Compound	Symmetry	Method	Mean net atomic charge of C from Bader analysis [e]	Mean net atomic charge of H from Bader analysis [e]	Mean net atomic charge of N from Bader analysis [e]	Mean net atomic charge of F from Bader analysis [e]
C16H12F4N2	P2_1/c	r²SCAN+rVV10	0.28	0.07	-1.23	-0.69